r2SCAN meta-GGA predicts that CoAg3C6As6 (P-31m) has a minimum optical phonon frequency ω_min at the Γ point (imaginary modes negative) of -53.46 cm-1, a mean high-frequency relative permittivity of 7.430 and a directionally averaged long-wavelength refractive index of 2.726.
PET-OMAD-S (machine-learned potential) predicts that Ti6PtPd (Pm-3) has a minimum optical phonon frequency ω_min at the Γ point (imaginary modes negative) of 127.5 cm-1.
r2SCAN+rVV10 predicts that CsClF6 (R-3m) (remark: doubtful) has a hole effective mass (harmonic mean over directions) of 5.822 m₀.
r2SCAN meta-GGA predicts that VCr (C2/c) has an average volume per atom of 12.2 A^3/atom.
GGA-PBEsol predicts that ordered Hf0.5Ti0.5Mo (P4/mmm) has an average volume per atom of 16.5 A^3/atom.
revM11 gives Mg3SSe2 (P3m1) a calculated band gap Eg of 8.32 eV.
evGW0@PBEsol gives GeBi4Te7 (P-3m1) (uniaxially strained by -0.8% along [11-20]) a calculated smallest direct gap of 0.797 eV. Experiment gives unstrained GeBi4Te7 (P-3m1) a band gap of 0.21 eV (electrical resistivity).
vdW-DF2 gives ordered W0.5Mo0.5Co (Cmmm) a density of states N(E) averaged over approximately EF ± 0.2 eV of 0.769 states/eV per atom, a Drude plasma energy ħω_p averaged over directions of 5.992 eV and a (ρλ)_avg over directions of 7.803 10⁻¹⁶ Ω m².
SevenNet-l3i5 (machine-learned potential) gives Al2PNbO8 (Cmmm) an average volume per atom of 9.4 A^3/atom.
r2SCAN meta-GGA gives MgTiN2 (R-3m) (fixed MgZrN2 cell) a calculated band gap Eg of 0.85 eV.
r2SCAN meta-GGA gives Al4BAs3Bi2 (R3m) (fixed Al4BAs3Sb2 cell) a mean nearest-neighbour distance of 2.408 angstrom and an average distance from the Bi site to its 4 nearest neighbors of 2.629 angstrom.
MS0 predicts that Nb3Mo2Ru (P4/mmm) has a density of states N(E) averaged over approximately EF ± 0.2 eV of 0.649 states/eV per atom.
TASK gives Fr2NaScBr2Cl4 (I4/mmm) (fixed Fr2AgScBr2Cl4 cell) a calculated band gap Eg of 4.66 eV.
GGA-PBEsol predicts that Au2AsPO8 (C2) (uniaxially strained by +1.2% along [010]) has a minimum optical phonon frequency ω_min at the Γ point (imaginary modes negative) of 87.60 cm-1, a mean high-frequency relative permittivity of 4.140 and a directionally averaged long-wavelength refractive index of 2.035.
r2SCAN meta-GGA gives Ti4N (Pm-3m) a ρ of 4.726 g/cc, a mean nearest-neighbour distance of 2.254 angstrom, a lattice constant a of 4.164 angstrom and a d_avg (Ti site to first-shell neighbours) of 2.657 angstrom.
r2SCAN meta-GGA gives half-Heusler LiAlSi a ΔEf of -0.27 eV atom⁻¹.
GGA-PBEsol predicts that TaNb2Mn (Immm) has a bulk modulus K of 214 GPa.
DFT-LDA gives SnSi2CGe2 (P3m1) a calculated band gap Eg of 0.00 eV.
r2SCAN meta-GGA predicts that AuPd2 (Fm-3m) has a density of states N(E) averaged over approximately EF ± 0.4 eV of 1.708 states/eV per atom and a highest Gamma-point phonon wavenumber of the calculated cell of 193.1 cm-1.
GGA-PBEsol gives BaCaAuAg (F-43m) a density of states N(E) averaged over approximately EF ± 0.2 eV of 0.656 states/eV per atom, an average electron speed at the Fermi level of 5.171 10⁵ m/s, an isotropic shear modulus μ (Hill approximation) of 11.21 GPa, a polycrystalline Young's modulus (Hill) of 30.73 GPa, an elastic constant C11 of 59.37 GPa and an elastic constant C12 of 29.89 GPa.
r2SCAN meta-GGA gives Sr6SnSiO2 (Fm-3m) (remark: doubtful: the cell and its end members may not have kept one structure) an alloy formation enthalpy from the Pm-3m parent compounds Sr3SnO and Sr3SiO of 4.458 meV/atom.
DD-PBE0 gives BeZn2S3 (Imm2) (at 6 GPa) a calculated band gap Eg of 4.27 eV.
DFT-LDA predicts that CaCdAl8O14 (C2) has an electron effective mass m* of 0.43 m₀.
GGA-PBEsol predicts that Ba2P (I4/mmm) has a ΔEf of -0.81 eV atom⁻¹.
HSE06 hybrid DFT predicts that RuPdAs (F-43m) has a density of states N(E) averaged over approximately EF ± 0.2 eV of 0.347 states/eV per atom, an average electron speed at the Fermi level of 8.179 10⁵ m/s, an isotropic shear modulus μ (Hill approximation) of 77.30 GPa, a polycrystalline Young's modulus (Hill) of 206.0 GPa, an elastic constant C11 of 364.2 GPa and an elastic constant C12 of 125.1 GPa.
DFT-LDA gives InSbTeO6 (P312) (remark: doubtful: it relaxed to a cell whose proportions differ from the given one's by over 8%) a bulk modulus K of 62 GPa.
GGA-PBEsol predicts that Zn3Ge (Pm-3m) (fixed Cu3Ge cell) has a density of states N(E) averaged over approximately EF ± 0.2 eV of 0.255 states/eV per atom, an average electron speed at the Fermi level of 14.49 10⁵ m/s, a Drude plasma energy ħω_p averaged over directions of 11.23 eV and a (ρλ)_avg over directions of 6.164 10⁻¹⁶ Ω m².
r2SCAN meta-GGA gives LiNi2P2 (I4/mmm) a calculated band gap Eg of 0.00 eV.
r2SCAN-L gives Sr2Au3Si (R-3m) a calculated band gap Eg of 0.00 eV.
AM05 predicts that Hf2Au3Zn (P4mm) has a density of states N(E) averaged over approximately EF ± 0.2 eV of 0.733 states/eV per atom.
HSE06 hybrid DFT predicts that GaSbSSe3 (P1) has a calculated smallest direct gap of 2.311 eV.
GGA-PBEsol gives Rb2NaBeF6 (Fm-3m) (remark: doubtful: the average over energy may be far from the value at the Fermi level itself, and can even change the other way) a density of states N(E) averaged over approximately EF ± 0.2 eV of 1.376 states/eV per atom.